Calculated properties

- amorphous indium gallium zinc oxide with an atomic ratio of In:Ga:Zn = 10:1:1, In atom (bonded to 5 O at 2.05 to 2.20 Å), undefected host, quenched structure no. 2: r²SCAN (remark: such values missed their lab check, which had only other elements; a learned potential made the glass; the sign means little, as η is near 1) C_Q (e²qQ/h) of ¹¹⁵In 214 MHz, electric field gradient asymmetry parameter 0.93